{"formula": "Mo(110) (clean surface)", "case": "reaction MoCl5 → MoCl4* + Cl* at a full inhibitor layer of FC6H4NH2 (bound by FC6H4NH2 → C6H5NF* + ½ H2; 2.6 per nm²), less one molecule per cell,, 1.54 nm² periodic slab model", "xc": "r2SCAN+rVV10", "reacting Mo-Cl distance at the transition state (shorter of two) [Å]": 2.54, "longer active Mo-Cl distance in the transition state [Å]": 2.91, "reacting Mo-Mo distance at the TS [Å]": 3.20}
{"formula": "Cu(111) (clean surface)", "case": "reaction Hf(NMe2)4 → C8H23HfN4* + H* (by C-H scission; Hf(NMe2)4 = tetrakis(dimethylamido)hafnium) at a full inhibitor layer of butyltrihydroxysilane (bound by Si(nBu)(OH)3 → SiC4H11O3* + ½ H2; 5.4 per nm²), less one molecule per cell,, 1.48 nm² supercell, gas pressure 10 Pa", "xc": "transition-state theory on r2SCAN+rVV10", "remark": "not checked against measurements; from a constrained structure, not a true saddle; the final products' energy is unknown; the inhibitors move aside, over an unknown barrier; the reference layer relaxed to a lower form; with estimated vibrations", "lg(r_net / s⁻¹) per site, competing pathways excluded, T = 150 °C": -42.2, "lg(r_net / s⁻¹) per site, competing pathways excluded, T = 250 °C": -35.2, "lg(r_net / s⁻¹) per site, competing pathways excluded, T = 350 °C": -30.3}
{"formula": "amorphous Al2O3 film surface with an areal OH density of 7.2/nm²", "case": "reaction O-H* + SiHCl3 → O-SiCl3* + H2, 1.11 nm² supercell, gas pressure 10 Pa", "xc": "transition-state theory on r2SCAN+rVV10", "remark": "this method missed its lab check on sticking probabilities; a higher saddle may lie on the way; includes a surface proton's move; one patch of a glass that a learned potential made; other bonds change too; the slab has a lower form", "lg(r_net / s⁻¹) per site, competing pathways excluded, T = 150 °C": 3.0, "lg(r_net / s⁻¹) per site, competing pathways excluded, T = 250 °C": 2.1, "lg(r_net / s⁻¹) per site, competing pathways excluded, T = 350 °C": 1.6, "lg(r_net / s⁻¹) per site, competing pathways excluded, T = 450 °C": 1.2}
{"formula": "amorphous HfO2 film surface with an areal OH density of 6.7/nm²", "case": "tetrakis(dimethylamido)hafnium adsorbed on a full inhibitor layer of butyltrihydroxysilane (bound by Si(nBu)(OH)3 + OH* → SiC4H11O3* + H2O; 4.2 per nm²), 1.19 nm² supercell, gas pressure 10 Pa", "xc": "transition-state theory on ωB97M-V//r2SCAN+rVV10", "remark": "not checked against measurements; one patch of a glass that a learned potential made; the reference layer relaxed to a lower form; with estimated vibrations", "log10(equilibrium coverage) of the molecularly adsorbed species at 250 °C, as a fraction of sites and with reactions neglected": -8.1}
{"formula": "Si(110), with one H on each top Si atom", "case": "reaction Si-H* + HfCp(NMe2)3 → Si-Hf(C5H5)(NMe2)2* + HNMe2 (HfCp(NMe2)3 = (cyclopentadienyl)tris(dimethylamido)hafnium), 1.25 nm² cell", "xc": "HSE06-D3(BJ)//r2SCAN+rVV10", "remark": "not checked against measurements", "net reaction energy with reactants and products at infinite separation [eV]": -0.15}
{"formula": "amorphous Si2N2O with 1.7 NH2, 3.4 OH and 3.4 NH per nm²", "case": "reaction N-H* + Hf(OtBu)4 → N-Hf(OtBu)3* + tBuOH (Hf(OtBu)4 = tetrakis(tert-butoxo)hafnium), 1.18 nm² cell, gas at 10 Pa", "xc": "transition-state theory on r2SCAN+rVV10", "remark": "this method missed its lab check on sticking probabilities; a lower, reacted state exists; crowded by its periodic images; its edge-sharing tetrahedra may be unusually reactive; one patch of a glass that a learned potential made; the slab has a lower form; with estimated vibrations", "log10 of the prefactor of the reaction from the adsorbed state in s⁻¹ at 250 °C": 12.7, "log10 of the surface reaction rate constant relative to the adsorbed state, k in s⁻¹, T = 250 °C": 6.9}
{"formula": "amorphous SiO2 with 4.1 OH per nm²", "case": "(cyclopentadienyl)tris(dimethylamido)zirconium adsorbed on a full inhibitor layer of (dimethylamino)trimethylsilane (bound by SiMe3(NMe2) + H* → SiC3H9* + C2H7N; 2.8 per nm²), less one molecule per cell,, 1.45 nm² cell", "xc": "optB88-vdW//r2SCAN+rVV10", "remark": "not checked against measurements; one patch of a glass that a learned potential made; the slab has a lower form", "non-dissociative adsorption energy (negative if bound) [eV]": -1.04}
{"formula": "W(110) (clean surface)", "case": "reaction Mo(cht)(CO)3 → C10H7MoO3* + H* (by C-H scission; Mo(cht)(CO)3 = tricarbonyl(cycloheptatriene)molybdenum) at a full inhibitor layer of butanethiol (bound by BuSH → C4H9S* + ½ H2; 6.1 per nm²), 1.48 nm² supercell, gas pressure 10 Pa", "xc": "transition-state theory on r2SCAN+rVV10", "remark": "not checked against measurements; from a constrained structure, not a true saddle; the inhibitors move aside, over an unknown barrier; with estimated vibrations", "log10 γ (γ = reaction probability per collision) at 250 °C": -70.8}
{"formula": "bare TiN(100)", "case": "reaction [C6H6N]* + Mo(MeCp)(CO)2(NO) → [C6H6N]Mo(MeCp)(CO)(NO)* + CO (Mo(MeCp)(CO)2(NO) = dicarbonyl(methylcyclopentadienyl)(nitrosyl)molybdenum) at a full inhibitor layer of aniline (bound by aniline → C6H6N* + ½ H2; 4.5 per nm²), less one molecule per cell,, 1.78 nm² cell, gas at 10 Pa", "xc": "transition-state theory on rev-vdW-DF2//r2SCAN+rVV10", "remark": "not checked against measurements; from a constrained structure, not a true saddle; its electronic state is in doubt; with estimated vibrations", "lg(r_net / s⁻¹) per site, competing pathways excluded, T = 150 °C": -17.5, "lg(r_net / s⁻¹) per site, competing pathways excluded, T = 250 °C": -14.8, "lg(r_net / s⁻¹) per site, competing pathways excluded, T = 350 °C": -13.0}
{"formula": "Si(110), with one H on each top Si atom versus methylated amorphous SiO2 (a model of SiOCH), with 2.8 Si-CH3 and 1.4 OH per nm²", "case": "initial uptake of tricarbonyl(2,3-dimethylbutadiene)ruthenium with no inhibitor, 10 Pa precursor partial pressure", "xc": "transition-state theory on HSE06-D3(BJ)//r2SCAN+rVV10 (no better than guessing on published processes)", "remark": "r2SCAN+rVV10 missed its lab check on sticking probabilities; first steps on ideal surfaces, not a film's selectivity; one patch of a glass that a learned potential made; the limits are for a further step that takes 1 s or no time; the slab may have a lower form; this approach missed its lab check on selectivity; uptake on SiOCH may be too low", "log10(r_H:Si(110) / r_SiOCH), lower limit, at 150 °C": -4.6, "log10(r_H:Si(110) / r_SiOCH), lower limit, at 250 °C": -3.5, "log10(r_H:Si(110) / r_SiOCH), lower limit, at 350 °C": -2.6, "upper bound on log10 of the ratio of the uptake rate on H-terminated Si(110) to that on SiOCH at 150 °C": -1.4, "upper bound on log10 of the ratio of the uptake rate on H-terminated Si(110) to that on SiOCH at 250 °C": 1.3, "upper bound on log10 of the ratio of the uptake rate on H-terminated Si(110) to that on SiOCH at 350 °C": 2.5}
{"formula": "hydroxyl-covered hexagonal La2O3(0001) (OH coverage 10.0 nm⁻²)", "case": "reaction Ru(tmm)(CO)3 → RuC7H6O3* (in which the surface's O-H bond parts; Ru(tmm)(CO)3 = tricarbonyl(trimethylenemethane)ruthenium) at a full inhibitor layer of aniline (bound by aniline + OH* → C6H6N* + H2O; 3.3 per nm²), 1.20 nm² periodic slab model", "xc": "ωB97M-V//r2SCAN+rVV10", "remark": "not checked against measurements; the inhibitors move aside, over an unknown barrier; the slab has a lower form; the surface has many forms, and lower ones may exist", "ΔE‡ relative to the separated reactants [eV]": 1.20, "activation barrier relative to the adsorbed state [eV]": 1.98, "inhibitor-induced shift in transition-state energy (inhibited minus uninhibited surface, each at its best site) [eV]": 1.21}
{"formula": "Ru(0001) (clean surface)", "case": "TaCl5 adsorbed on a full inhibitor layer of (dimethylamino)trimethylsilane (bound by SiMe3(NMe2) → SiC5H14N* + ½ H2; 1.9 per nm²), 1.57 nm² periodic slab model", "xc": "rev-vdW-DF2//r2SCAN+rVV10", "remark": "not checked against measurements; it binds more strongly between the inhibitors; the adsorbed precursor is ionized, so this holds only at about one per cell", "non-dissociative adsorption energy (negative if bound) [eV]": -0.72}
{"formula": "hydroxyl-covered wurtzite ZnO(0001) (bridging OH coverage 5.6 nm⁻²)", "case": "reaction MoF6 → MoF5* + F*, 1.08 nm² supercell, gas pressure 10 Pa", "xc": "transition-state theory on rev-vdW-DF2//r2SCAN+rVV10", "remark": "this method missed its lab check on sticking probabilities; includes a rearrangement of the surface; other bonds change too; the polar slab has an unscreened field; the product can fall back, so it assumes a further step that takes 1 s", "lg(r_net / s⁻¹) per site, competing pathways excluded, T = 150 °C": 3.4, "lg(r_net / s⁻¹) per site, competing pathways excluded, T = 250 °C": 2.9, "lg(r_net / s⁻¹) per site, competing pathways excluded, T = 350 °C": 2.6, "lg(r_net / s⁻¹) per site, competing pathways excluded, T = 450 °C": 2.4}
{"formula": "Cu2O(100) with 5.6 bridging OH per nm² (a model of copper's native oxide), carrying the product of O-H* + MoO2(acac)2 → O-MoO2(acac)* + Hacac", "case": "H2 adsorbed, 1.43 nm² periodic slab model", "xc": "optB88-vdW//r2SCAN+rVV10", "remark": "not checked against measurements; the precursor's own reaction is doubtful", "non-dissociative adsorption energy (negative if bound) [eV]": -0.12}
{"formula": "pristine Mo(110) compared to a-HfO2 with a surface OH density of 6.7 per nm²", "case": "initial uptake of tetrakis(dimethylamido)molybdenum with no inhibitor, 10 Pa precursor partial pressure", "xc": "transition-state theory on rev-vdW-DF2//r2SCAN+rVV10 (no better than guessing on published processes)", "remark": "this method missed its lab check on sticking probabilities; first steps on ideal surfaces, not a film's selectivity; one patch of a glass that a learned potential made; this approach missed its lab check on selectivity; uptake on Mo(110) may be too high", "log10 of the relative uptake rate on Mo(110) versus HfO2 at 150 °C": 1.0, "log10 of the relative uptake rate on Mo(110) versus HfO2 at 250 °C": 2.8, "log10 of the relative uptake rate on Mo(110) versus HfO2 at 350 °C": 3.9}
{"formula": "a-TiO2 (4.1 OH nm⁻²) with adsorbed Mo(C6H6) formed from Mo(C6H6)2 by release of C6H6", "case": "H2 adsorbed, 1.46 nm² periodic slab model", "xc": "transition-state theory on r2SCAN+rVV10", "remark": "not checked against measurements; one patch of a glass that a learned potential made; the precursor's own reaction is doubtful", "activation energy for molecular desorption from the Arrhenius equation at 250 °C [eV]": 0.39, "log10 A (s⁻¹), molecular desorption, 250 °C": 15.5, "log10 of the molecular desorption rate constant in s⁻¹ at 150 °C": 10.8, "log10 of the molecular desorption rate constant in s⁻¹ at 250 °C": 11.7, "log10 of the molecular desorption rate constant in s⁻¹ at 350 °C": 12.3, "log10 of the molecular desorption rate constant in s⁻¹ at 450 °C": 12.8}
{"formula": "bare Pt(111)", "case": "bis(2,4-dimethylpentadienyl)ruthenium adsorbed, 1.07 nm² cell", "xc": "r2SCAN+rVV10", "remark": "its electronic state is in doubt; the adsorbed molecule has a nearly broken bond", "non-dissociative adsorption energy (negative if bound) [eV]": -3.07}
{"formula": "Si-OH/Ge-H-terminated Si0.5Ge0.5(100), every dimer having OH on its Si and H on its Ge, on alternate sides of the row", "case": "tetrakis(dimethylamido)hafnium adsorbed on a full inhibitor layer of (dimethylamino)trimethylsilane (bound by SiMe3(NMe2) + H* → SiC3H9* + C2H7N; 3.3 per nm²), less one molecule per cell,, 1.22 nm² supercell, gas pressure 10 Pa", "xc": "transition-state theory on rev-vdW-DF2//r2SCAN+rVV10", "remark": "not checked against measurements; one random arrangement of the alloy; with estimated vibrations", "log10(equilibrium coverage) of the molecularly adsorbed species at 250 °C, as a fraction of sites and with reactions neglected": -9.9}
{"formula": "amorphous Ta2O5 film surface with an areal OH density of 4.7/nm²", "case": "reaction [C2H5O]* + MoCl5 → Cl* + [C2H5O]MoCl4 at a full inhibitor layer of ethanol (bound by EtOH + OH* → C2H5O* + H2O; 4.7 per nm²), less one molecule per cell,, 1.27 nm² supercell, gas pressure 10 Pa", "xc": "transition-state theory on HSE06-D3(BJ)//r2SCAN+rVV10", "remark": "not checked against measurements; in the adsorbed product the ligand only bridges to the surface; one patch of a glass that a learned potential made; the separated products may be too high; the slab has a lower form; with estimated vibrations", "−kB d ln k_des/d(1/T) of the gaseous product at 400 °C [eV]": 0.97, "log10(k_des/s⁻¹) of the gaseous product at 400 °C": 10.6}
{"formula": "bare Rh(111)", "case": "reaction C5H14NSi* → CH2* + C4H12NSi* at a full inhibitor layer of (dimethylamino)trimethylsilane (bound by SiMe3(NMe2) → SiC5H14N* + ½ H2; 2.0 per nm²), 0.99 nm² cell", "xc": "transition-state theory on optB88-vdW//r2SCAN+rVV10", "remark": "r2SCAN+rVV10 missed its lab check on layers' densities and losses; faster ways of decomposing weren't searched; its electronic state is in doubt; r2SCAN+rVV10's magnetism here may be an artefact; the product can fall back, so it assumes a further step that takes 1 s; the products may lie far above their lowest places; with estimated vibrations", "lg(r_net / s⁻¹) per site, competing pathways excluded, T = 150 °C": 3.2, "lg(r_net / s⁻¹) per site, competing pathways excluded, T = 250 °C": 2.5, "lg(r_net / s⁻¹) per site, competing pathways excluded, T = 350 °C": 2.0, "lg(r_net / s⁻¹) per site, competing pathways excluded, T = 450 °C": 1.6}
{"formula": "bare Si-Co-Si-terminated CoSi2(111) surface", "case": "reaction aniline → C6H6N* + H* (by C-H scission), 1.10 nm² periodic slab model", "xc": "RPBE//r2SCAN+rVV10", "remark": "not checked against measurements", "energy of the adsorbed products relative to the separated reactants, with surface annealing [eV]": 0.41}
{"formula": "clean c-TaN(100), distorted", "case": "HfCl4 adsorbed on a full inhibitor layer of 3-hexyne (bound by hexyne → C6H9* + ½ H2; 3.2 per nm²), less one molecule per cell,, 1.54 nm² periodic slab model", "xc": "r2SCAN+rVV10", "remark": "not checked against measurements; includes a rearrangement of the surface; it binds more strongly between the inhibitors; its electronic state is in doubt; the ideal slab's distortion is peculiar to this cell", "non-dissociative adsorption energy (negative if bound) [eV]": -1.23}
{"formula": "amorphous MoO3 with 4.1 OH per nm² (a model of molybdenum's native oxide), carrying the product of O-H* + Ru(EtCp)(NC4H4) → O-Ru(EtCp)* + pyrrole", "case": "H2 adsorbed, 1.46 nm² cell", "xc": "HSE06-D3(BJ)//r2SCAN+rVV10", "remark": "not checked against measurements; one patch of a glass that a learned potential made; the precursor's own reaction is doubtful", "non-dissociative adsorption energy (negative if bound) [eV]": -0.13}